First-principles data

crystal & symmetry & case & theory & remark & result \\
\hline
Si$_{0.5}$Ge$_{0.5}$(100) (2×1) reconstruction with one F on each atom of the dimers & - & etch step (*Ge)2(*GeF)SiF + H(g) → (*Ge)2SiHF + *GeF• (H• breaking the Si-Ge dimer bond, from the Si side), starting geometry around one Si atom: Si-F bond of 1.59 Å, Si-Ge bonds of 2.38, 2.39 and 2.46 Å, in a cell of 1.22 nm² & HSE06-D3(BJ)//r2SCAN+rVV10 & not checked against measurements; one random arrangement of the alloy & reaction energy (from the separated reactants to the product) -1.71 eV \\
CH3NCH adsorbed on Al/Sc-terminated Al3Sc(111) & - & - & optB88-vdW//rev-vdW-DF2 & the same calculation in rev-vdW-DF2 missed its lab check & formation energy (against CH4(g), NH3(g) and H2(g)) 1.50 eV \\
gaseous SiFCl & - & name: chlorofluorosilylene & ωB97X-D3(BJ) & - & Hirshfeld charge on the Si atom 0.34 e; Hirshfeld charge on the F atom -0.20 e; Hirshfeld charge on the Cl atom -0.14 e \\
disordered RuO$_{2}$ adlayer on Ru(0001) with surface OH coverage of 3.8 per nm² (model of native RuOx on Ru) & - & reaction Hf(NMe2)4 → C8H23HfN4* + H* (by C-H scission; Hf(NMe2)4 = tetrakis(dimethylamido)hafnium) at a full inhibitor layer of (dimethylamino)trimethylsilane (bound by SiMe3(NMe2) + H* → SiC3H9* + C2H7N; 2.5 per nm²), 1.57 nm² supercell & r2SCAN+rVV10 & one patch of a glass that a learned potential made & Bader charge of the reacting Ru atom at the transition state 0.99 e; Bader charge of the reacting O atom at the transition state -0.99 e; Bader charge of the reacting C atom at the transition state 0.34 e; Bader charge of the reacting H atom at the transition state 0.44 e \\
a single W adatom on Ru(0001) under 3% of biaxial compression & - & - & transition-state theory on r2SCAN+rVV10 & not checked against measurements & rate per path of hopping in the easiest direction (25 °C) 47 s⁻¹; rate per path of hopping in the easiest direction (100 °C) 6700 s⁻¹; rate per path of hopping in the easiest direction (250 °C) 1.9e+06 s⁻¹; rate per path of hopping in the easiest direction (400 °C) 4.4e+07 s⁻¹ \\
θ-Al2O3 & C2/m & F on O's site, in its lowest form at each charge & r²SCAN & not checked against measurements & relaxation volume (charge -1, Fermi level at the valence band top) 6.7 Å³; relaxation volume (charge -1, Fermi level at the conduction band bottom) -0.5 Å³; slope of the formation energy with tensile biaxial strain in the (001) plane (charge -1, Fermi level at the valence band top) -232 meV/%; slope of the formation energy with tensile strain under uniaxial stress along [100] (charge -1, Fermi level at the valence band top) -30 meV/% \\
gaseous ZnMe(nPr) & - & name: methyl(propyl)zinc & CCSD(T)//ωB97X-D3(BJ) & - & vertical ionization energy 8.98 eV \\
(111)-twinned MnP-type NiSi with Ni replaced by Cl at the twin boundary & - & 0.88 solutes per nm² of boundary & r2SCAN + Landauer transport & this method missed its lab check on pure metals' clean boundaries; may not be converged & specific resistance added to the clean boundary's 0.050 fΩ m²; specific resistance 1.60 fΩ m²; mean electron reflection probability 49.6 %; Landauer conductance per area 0.3088 ×10¹⁵ S/m² \\
gas-phase dissociative electron attachment e⁻ + AlF3(NCMe) → AlF3⁻ + MeCN & - & NCMe: acetonitrile & r2SCAN-D4//ωB97X-D3(BJ) & not checked against measurements & thermochemical threshold energy at 0 K 0.33 eV \\
ZrI4 adsorbed on Si-terminated ZrSi2(021) (axes c < a < b) & - & - & detailed balance with unit sticking on r2SCAN+rVV10//rev-vdW-DF2 & the same calculation in rev-vdW-DF2 missed its lab check on binding energies; some starts fell apart, so it may be short-lived & log10 of the desorption rate constant in s⁻¹ (200 °C) -6.6; log10 of the desorption rate constant in s⁻¹ (300 °C) -2.4; log10 of the desorption rate constant in s⁻¹ (400 °C) 0.4 \\
amorphous In-Ga oxide (In:Ga = 1:5) & - & O atom (bonded to 1 In and 2 Ga; 2.95 Å from the defect) at interstitial H (charge -1; as a hydroxyl; nearest metals Ga at 2.5 Å, Ga at 2.5 Å, Ga at 2.7 Å, Ga at 3.0 Å and Ga at 3.1 Å) & HSE06 on r2SCAN geometries & such values missed their lab check; a learned potential made the glass; metals trap two of the electrons, and in HSE06 such forms are almost never as stable as charge +1; includes a lasting rearrangement of the glass & quadrupole coupling C_Q of ¹⁷O 5.16 MHz \\
3C-SiC & F-43m & interstitial P & HSE & a lower state may be missing; an unsure finite-size correction; the guest may have taken a host atom's site; this method missed its lab check & transition level above valence band (+5/+3) 0.58 eV; transition level below conduction band (+5/+3) 1.65 eV \\